With binary-encounter-Bethe (BEB) theory on G0W0 levels//ωB97X-D3(BJ), we obtain for gaseous HfBr(NMe2)3 (name: bromotris(dimethylamido)hafnium) (remark: not checked against measurements) a Maxwellian electron-impact ionization rate coefficient at T_e = 2 eV of 1.4e-15 m³/s, a Maxwellian electron-impact ionization rate coefficient at T_e = 3 eV of 9.5e-15 m³/s, a Maxwellian electron-impact ionization rate coefficient at T_e = 5 eV of 5.5e-14 m³/s and a Maxwellian electron-impact ionization rate coefficient at T_e = 10 eV of 2.6e-13 m³/s. Calculations on gaseous ZrCl3(OAc) (name: (acetato)trichlorozirconium) with binary-encounter-Bethe (BEB) theory on G0W0 levels//ωB97X-D3(BJ) (remark: not checked against measurements) yield a Maxwellian electron-impact ionization rate coefficient at T_e = 2 eV of 3.1e-16 m³/s, a Maxwellian electron-impact ionization rate coefficient at T_e = 3 eV of 3.2e-15 m³/s, a Maxwellian electron-impact ionization rate coefficient at T_e = 5 eV of 2.5e-14 m³/s and a Maxwellian electron-impact ionization rate coefficient at T_e = 10 eV of 1.4e-13 m³/s. With binary-encounter-Bethe (BEB) theory on Hartree-Fock orbitals with an ωB97M-V threshold, we obtain for gaseous MnCp(CO)(PH3) (name: carbonyl(cyclopentadienyl)(phosphine)manganese) (remark: not checked against measurements; a ground state's spin is unsure) a Maxwellian electron-impact ionization rate coefficient at T_e = 2 eV of 1.4e-15 m³/s, a Maxwellian electron-impact ionization rate coefficient at T_e = 3 eV of 6.8e-15 m³/s, a Maxwellian electron-impact ionization rate coefficient at T_e = 5 eV of 3.3e-14 m³/s and a Maxwellian electron-impact ionization rate coefficient at T_e = 10 eV of 1.5e-13 m³/s. Calculations on gaseous SnCl4(thf) (name: tetrachloro(tetrahydrofuran)tin) with binary-encounter-Bethe (BEB) theory on G0W0 levels//ωB97X-D3(BJ) (remark: not checked against measurements) yield a Maxwellian electron-impact ionization rate coefficient at T_e = 2 eV of 4.9e-16 m³/s, a Maxwellian electron-impact ionization rate coefficient at T_e = 3 eV of 4.9e-15 m³/s, a Maxwellian electron-impact ionization rate coefficient at T_e = 5 eV of 3.6e-14 m³/s and a Maxwellian electron-impact ionization rate coefficient at T_e = 10 eV of 2e-13 m³/s.